Computed values

film of tetragonal InGaSb₂(100) [zincblende (110)] on rhombohedral KLaO₂(101̄4) | r2SCAN+rVV10 | work of separation (WoS): 0.487 J/m² | minimum interfacial distance: 2.12 Å | interface dipole potential step ΔV: 1.68 eV
film of cubic Cs(110) on cubic GaP(110) | r2SCAN+rVV10 (remark: this method failed a lab check: work of separation) | work of separation (WoS): 0.715 J/m²
film of monoclinic TaTe₂(201̄) on hexagonal Ru(101̄1), fit 3 | r2SCAN+rVV10 | work of separation (WoS): 1.95 J/m² | minimum interfacial distance: 2.60 Å | contact potential difference V_CPD: -0.0617 eV
film of orthorhombic Ba₂In₂O₅(100) on tetragonal BaO₂(001) | r2SCAN+rVV10 | work of separation (WoS): 0.803 J/m² | minimum interfacial distance: 2.14 Å | interface dipole potential step ΔV: 0.186 eV
film of cubic GeTe(100) on cubic MgO(100) | r2SCAN+rVV10 | work of separation (WoS): 0.420 J/m² | minimum interfacial distance: 3.22 Å | interface dipole potential step ΔV: -0.173 eV
film of rhombohedral SmSI(0001) on tetragonal CuInS₂(110) | r2SCAN+rVV10 | work of separation (WoS): 0.209 J/m² | minimum interfacial distance: 3.46 Å | interface dipole potential step ΔV: -0.475 eV
Fm-3m Ir(111) on P4/nmm InBi(102) | r2SCAN+rVV10 | work of separation (WoS): 2.51 J/m² | minimum interfacial distance: 2.70 Å | contact potential difference V_CPD: 1.35 eV
film of tetragonal Ti₅Si₄(001) on cubic SrTl(110), fit 3 | r2SCAN+rVV10 | work of separation (WoS): 1.72 J/m² | minimum interfacial distance: 2.63 Å | contact potential difference V_CPD: 1.18 eV
film of cubic CaTe(100) on cubic Xe(100) | r2SCAN+rVV10 | work of separation (WoS): 0.210 J/m² | minimum interfacial distance: 3.59 Å | interface dipole potential step ΔV: 0.702 eV
film of cubic Cu(111) on monoclinic In₂Ge₂O₇(010) | r2SCAN+rVV10 (remark: this method failed a lab check: work of separation) | work of separation (WoS): 1.55 J/m²
film of cubic CuAu₃(100) on tetragonal TeO₂(100) | r2SCAN+rVV10 (remark: this method failed a lab check: work of separation) | work of separation (WoS): 0.791 J/m²
Fm-3m Ag(111) on P-31m CdAs2O6(10-11), fit 3 | r2SCAN+rVV10 (remark: this method failed a lab check: work of separation) | work of separation (WoS): 0.904 J/m²
film of rhombohedral CdCN₂(011̄2) on cubic Si(100) | r2SCAN+rVV10 | work of separation (WoS): 1.42 J/m² | minimum interfacial distance: 1.79 Å | interface dipole potential step ΔV: -1.44 eV
Ta(110) on CaF2(111) (fluorite structure) | r2SCAN+rVV10 (remark: this method failed a lab check: a work of adhesion's change between two substrates) | interfacial cleavage energy: 0.590 J/m² | work of adhesion (limited to the metal's work of cohesion): 0.590 J/m² | contact angle: 143 degrees
film of cubic Pt(111) on InSe(0001) (P6̄m2) | r2SCAN+rVV10 (remark: this method failed a lab check: work of separation) | work of separation (WoS): 0.863 J/m²
film of orthorhombic FeSe₂(101) on tetragonal InPS₄(100) | r2SCAN+rVV10 | work of separation (WoS): 0.359 J/m² | minimum interfacial distance: 2.24 Å | interface dipole potential step ΔV: -0.946 eV